Calculated properties

PBE0-D3(BJ) predicts that the gas-phase reaction Mg(acac)2(PMe3) → Mg(acac)2 + PMe3 (acac: acetylacetonato) has a Mg-P bond length to the leaving ligand in the reactant of 2.681 angstrom, a total Wiberg-Mayer bond index to the leaving ligand of 0.16, a relaxed force constant of the dissociating bond of 41 N/m, a Bader charge of the leaving ligand in the reactant of 0.05 e and an electronic dissociation energy with fragments kept at their geometries in the reactant of 85 kJ mol⁻¹.